Simulation summary

Compound & Symmetry & Case & Method & Result \\
\hline
SrRu$_3$Sn$_6$ & Cmcm, orthorhombic & ruthenium-99 Mössbauer spectra & DFT-r2SCAN & average isomer shift relative to Ru metal -0.59 mm/s \\
Ta$_2$BC & Cmcm, orthorhombic & - & DFT-r2SCAN & d$_{NN}$(B–B) 1.85 angstrom; closest Ta–C contact distance 2.12 angstrom \\
Rb$_2$KPdO$_2$ & Pnnm, orthorhombic & - & r²SCAN+rVV10 & splitting between the top valence band and the next same-spin band 0.00 eV \\
Sc$_4$SiTe$_2$Se & P2/m, monoclinic & - & DFT-r2SCAN & per-atom electron population of the occupied Sc(3d) states 1.9; barycentre of the filled part of the Sc 3d band referenced to the Fermi energy -2.74 eV; per-atom electron population of the occupied Si(3p) states 3.4; barycentre of the filled part of the Si 3p band referenced to the Fermi energy -2.26 eV; per-atom electron population of the occupied Te(5s) states 1.7; barycentre of the filled part of the Te 5s band referenced to the Fermi energy -12.37 eV \\
Y$_2$MgAu$_3$ & P$\bar{3}$m1, trigonal & - & DFT-r2SCAN & unscreened Drude ħω_p 4.20 eV; position of the lowest plasmon resonance 11.95 eV; quasi-static Q$_{LSPR}$ (−ε$_1$/ε$_2$) at 633 nm 1.0; total solar absorptance of an opaque surface 32 %; visible light transmittance of a 10 nm film 49 %; width of the photon-energy range with hyperbolic dispersion 0.00 eV \\
Nb2V4Mo3 & C2/m & - & DFT-r2SCAN & maximum ρλ over the transport axes 8.74 ×10⁻¹⁶ Ω m²; spin polarisation of the current 14 % \\
TlPdTeO6 & P-31c & - & DFT-r2SCAN & Tl 6s PDOS at E$_F$ (states/eV/Tl atom) 0.83; Tl 6p PDOS at E$_F$ (states/eV/Tl atom) 0.038; Pd 4d PDOS at E$_F$ (states/eV/Pd atom) 0.87; Te 5s PDOS at E$_F$ (states/eV/Te atom) 0.044; Te 5p PDOS at E$_F$ (states/eV/Te atom) 0.080; O 2p PDOS at E$_F$ (states/eV/O atom) 0.22 \\
Ba2CoCuN & P4/mmm & - & DFT-r2SCAN & per-atom electron population of the occupied N(2p) states 4.5; barycentre of the filled part of the N 2p band referenced to the Fermi energy -3.90 eV \\
La$_3$Zn$_2$Ge$_4$ & C2/m, monoclinic & - & DFT-r2SCAN & average interband ε₂ between 800 and 2500 nm 27 \\
Ti2CoNiRh2Al2 & P-4m2 & - & DFT-r2SCAN & V/N 13.3 Å3/atom \\
Y$_2$Ru$_2$Al & Immm, orthorhombic & - & DFT-r2SCAN & spectral reflectance R(λ) at 450 nm 52 %; spectral reflectance R(λ) at 550 nm 50 %; spectral reflectance R(λ) at 633 nm 51 %; spectral reflectance R(λ) at 650 nm 51 % \\
Mg$_7$Ag$_{12}$Ga & R3m, rhombohedral & - & DFT-r2SCAN & Ag 4d PDOS at E$_F$ (states/eV/Ag atom) 0.030; Ga 4s PDOS at E$_F$ (states/eV/Ga atom) 0.079; Ga 4p PDOS at E$_F$ (states/eV/Ga atom) 0.46 \\
C$_8$H$_{11}$ClCuN$_2$O$_3$S & P$\bar{1}$, triclinic & - & r²SCAN+rVV10 & E_above_hull 224 meV/atom; energy of cohesion 4.57 eV per atom; density ρ 2.03 g/cm³ \\
Mg$_2$RuO$_4$ & P4$_1$22, tetragonal & - & DFT-r2SCAN & compression modulus 164 GPa \\
VPd$_6$Tl & P4/mmm, tetragonal & - & DFT-r2SCAN & V spin moment magnitude (with SOC) 1.59 μ_B \\
Fe$_6$CN & R$\bar{3}$, rhombohedral & - & DFT-r2SCAN & maximum ρλ over the transport axes 11.2 ×10⁻¹⁶ Ω m²; spin polarisation of the current -3 % \\
Hf3NiIr2Zn2Al & Amm2 & - & DFT-r2SCAN & imaginary dielectric function ε$_2$ (interband only) at 3 eV 15; imaginary dielectric function ε$_2$ (interband only) at 5 eV 11 \\
VFeRhZn & F$\bar{4}$3m, cubic & - & DFT-r2SCAN & per-atom electron population of the occupied Zn(3d) states 9.9; barycentre of the filled part of the Zn 3d band referenced to the Fermi energy -7.21 eV \\
CeY3(BO3)4 & R32 & - & r²SCAN+U & closest B–O contact distance 1.37 angstrom; closest Y–O contact distance 2.24 angstrom; closest Ce–O contact distance 2.49 angstrom \\
ScZrCu$_4$Ga$_2$ & P$\bar{6}$m2, hexagonal & - & DFT-r2SCAN & maximum ρλ over the transport axes 25.1 ×10⁻¹⁶ Ω m² \\
BaAg$_7$F$_{12}$ & Im$\bar{3}$, cubic & - & DFT-r2SCAN & closest Ag–F contact distance 2.26 angstrom; closest Ba–F contact distance 2.86 angstrom \\
Ga$_3$PSe$_3$ & Pmn2$_1$, orthorhombic & - & r²SCAN shifted to the HSE06 gap & static refractive index n(0) 2.70; high-frequency dielectric constant 7.30; index of refraction at 589 nm 2.96; Δn (long-wavelength limit) 0.057; birefringence Δn at 589 nm 0.038; energy at which direct absorption first reaches 1 per micrometre 2.11 eV \\
beta-K2SO4-type Rb$_2$CoCl$_4$ & - & - & r²SCAN+U+rVV10 shifted to the HSE06 gap & energy at which direct absorption first reaches 1 per micrometre 4.64 eV; calculated absorption threshold measured from the band-gap energy 0.09 eV; energy at which direct absorption first reaches 10 per micrometre 4.88 eV; direct absorption coefficient at 589 nm 0.00 per μm; η$_{max}$ of an ideal 0.5 μm thick solar cell (direct transitions only) 0.0 % \\
Ca$_5$MnO$_6$ & C2/m, monoclinic & - & DFT-HSE06 & calculated band gap 4.44 eV \\